La2Pd2Pt2AgGa3 in I212121 | r2SCAN meta-GGA (remark: doubtful: it includes the strain energy of another functional's geometry) | mixing energy relative to La2Pd4AgGa3 and La2Pt4AgGa3 in the P-4m2 structure: -8.365 meV per atom